Calculated properties

According to LDA, a neutral V$_\text{S}$ center (next to 2 O) in K$_2$S$_2$O$_5$ (P2$_1$/m) (supercell size: 36 atoms, reference: pure elements) (remark: doubtful: it includes the strain energy of another functional's geometry) has a formation energy E$_f$ of 3.5 eV.

At the HSE06 level, a neutral Al$_\text{In}$ center (site 2 of 2) in ScIn$_2$Al$_3$N$_6$ (Cm) (supercell size: 36 atoms, reference: pure elements) (remark: doubtful: it includes the strain energy of another functional's geometry) shows a formation energy E$_f$ of -3.3 eV.

According to r2SCAN, a neutral H interstitial in Y3PtAu2In3 (P31m) (27-atom cell, from the pure elements) has a formation energy E$_f$ of -0.3 eV.

At the r2SCAN+SOC level, a neutral V$_\text{Ti}$ center in ZrTiNb$_2$N$_4$ (P3m1) (supercell size: 32 atoms, reference: pure elements) (remark: doubtful: it includes the strain energy of another functional's geometry) shows a formation energy E$_f$ of 3.9 eV.

According to PET-OMAD-S (machine-learned potential), a neutral V$_\text{Sn}$ center (site 2 of 2) in Sn$_2$Si$_6$C$_7$Ge (Cm) (supercell size: 32 atoms, reference: pure elements) has a formation energy E$_f$ of 4.3 eV.

According to LDA, a neutral v$_\text{Ir}$ center (site 1 of 2) in VMoIr$_6$ (P-6m2) (supercell size: 24 atoms, reference: pure elements) (remark: doubtful: it includes the strain energy of another functional's geometry) has a formation energy E$_f$ of 3.7 eV.

At the r2SCAN level, a neutral S$_\text{Se}$ center in Sc$_5$Se$_4$S (I4/m) (supercell size: 30 atoms, reference: pure elements) shows a formation energy E$_f$ of -0.5 eV.

At the PBEsol level, a neutral V$_\text{O}$ center (site 3 of 4) in KLuW$_2$O$_8$ (C2/c) (supercell size: 48 atoms, reference: pure elements) shows a formation energy E$_f$ of 5.3 eV.

At the PET-OMAD-S (machine-learned potential) level, a neutral Al$_\text{i}$ center in Sc$_3$PtGa$_2$Al$_3$ (P-62m) (supercell size: 27 atoms, reference: pure elements) shows a formation energy E$_f$ of 3.4 eV.

At the r2SCAN level, a neutral Ga$_\text{Y}$ center in Y$_2$Cu$_4$GaAl$_3$ (P-4m2) (supercell size: 30 atoms, reference: pure elements) shows a formation energy E$_f$ of 3.3 eV.

According to PBEsol, a neutral O vacancy (site 1 of 6) in TaNbO5 (C2) (28-atom cell, from the pure elements) has a formation energy E$_f$ of 6.5 eV.

At the r2SCAN level, a neutral Na vacancy in NaAuPbTe2 (P-1) (30-atom cell, from the pure elements) shows a formation energy E$_f$ of 2.5 eV.

According to LDA, a neutral Se-on-Ag antisite (site 2 of 2) in Rb2Ag2ZrSe2Te2 (C2) (36-atom cell, from the pure elements) (remark: doubtful: it includes the strain energy of another functional's geometry) has a formation energy E$_f$ of 1.2 eV.

According to PBEsol, a neutral Ni$_\text{Cu}$ center (next to 6 Cu and 6 Ni) in Ni$_2$Cu$_7$ (P-31m) (27-atom supercell, Ni-rich conditions) has a formation energy E$_f$ of 0.0 eV.

According to vdW-DF, a neutral Pd$_\text{Cu}$ center in Zr$_2$Pd$_2$Cu$_2$GaAl (P-4m2) (supercell size: 32 atoms, reference: pure elements) (remark: doubtful: it includes the strain energy of another functional's geometry) has a formation energy E$_f$ of -0.5 eV.

At the HSE06 level, a neutral scandium antisite on the lanthanum site in LaScCu4 (No. 191) (24-atom cell, μi = μi(pure element)) (remark: doubtful: it includes the strain energy of another functional's geometry) shows a formation energy E$_f$ of 0.5 eV.

According to PBEsol, a neutral H interstitial in KNa2YI6 (R3) (30-atom cell, from the pure elements) has a formation energy E$_f$ of 1.8 eV.

At the PBEsol level, a neutral Te-on-S antisite (site 3 of 3) in Cd3Hg3S5Te (Cm) (36-atom cell, from the pure elements) shows a formation energy E$_f$ of 0.5 eV.

At the PBEsol level, a neutral V$_\text{N}$ center (next to 1 Al and 5 Sc) in Sc$_4$In$_3$AlN$_8$ (Pm) (supercell size: 32 atoms, reference: pure elements) shows a formation energy E$_f$ of 4.0 eV.

According to r2SCAN+SOC, a neutral Pd vacancy (site 1 of 3) in Sr2Pd4GeAs3 (P-4m2) (30-atom cell, from the pure elements) (remark: doubtful: it includes the strain energy of another functional's geometry) has a formation energy E$_f$ of 1.1 eV.

At the r2SCAN level, a neutral P$_\text{Se}$ center in ScZrPSe (R3m) (supercell size: 52 atoms, reference: pure elements) shows a formation energy E$_f$ of 0.5 eV.

At the r2SCAN+SOC level, a neutral V$_\text{Pd}$ center (site 2 of 2) in Ti$_5$Pd$_3$ (P4/mmm) (32-atom supercell, Ti-rich conditions) shows a formation energy E$_f$ of 1.3 eV.

According to r2SCAN, a neutral V$_\text{B}$ center (9-fold site) in Mn$_5$B$_3$ (Fmmm) (32-atom supercell, Mn-rich conditions) has a formation energy E$_f$ of 1.5 eV.

According to MACE-MPA-0 (machine-learned potential), a neutral V$_\text{In}$ center (site 4 of 6) in In$_6$AlP$_3$As$_4$ (Cm) (supercell size: 42 atoms, reference: pure elements) has a formation energy E$_f$ of 1.7 eV.

According to MACE-MPA-0 (machine-learned potential), a neutral Mg$_\text{Pd}$ center in MgPdCuO$_4$ (Imma) (supercell size: 28 atoms, reference: pure elements) has a formation energy E$_f$ of -4.3 eV.

At the rVV10 level, a neutral V$_\text{S}$ center (site 3 of 3) in WMoS$_3$Te (R3m) (supercell size: 24 atoms, reference: pure elements) shows a formation energy E$_f$ of 3.6 eV.

According to MACE-MPA-0 (machine-learned potential), a neutral V$_\text{Pd}$ center (site 1 of 4) in HfZr$_2$Pd$_4$As$_4$ (P1) (supercell size: 33 atoms, reference: pure elements) has a formation energy E$_f$ of 1.1 eV.

At the r2SCAN level, a neutral V$_\text{Mo}$ center (site 4 of 4) in Mo$_2$STe$_3$ (P3m1) (supercell size: 36 atoms, reference: pure elements) (remark: doubtful: it includes the strain energy of another functional's geometry) shows a formation energy E$_f$ of 3.4 eV.

At the PBEsol level, a neutral Rh vacancy (site 3 of 3) in La2Rh4AlGe3 (P-4m2) (30-atom cell, from the pure elements) shows a formation energy E$_f$ of 1.7 eV.

At the PBEsol level, a neutral O$_\text{i}$ center in SrSbAsO$_6$ (P312) (supercell size: 27 atoms, reference: pure elements) shows a formation energy E$_f$ of 1.4 eV.

According to PBEsol, a neutral O$_\text{i}$ center in FePt$_2$Ni$_5$ (Cmmm) (supercell size: 32 atoms, reference: pure elements) has a formation energy E$_f$ of -0.2 eV.

At the PET-MAD-S 1.6 (machine-learned potential) level, a neutral V$_\text{Se}$ center (site 2 of 5) in ZrTi$_4$Se$_{10}$ (P-3m1) (supercell size: 45 atoms, reference: pure elements) (remark: doubtful: it includes the strain energy of another functional's geometry) shows a formation energy E$_f$ of 2.1 eV.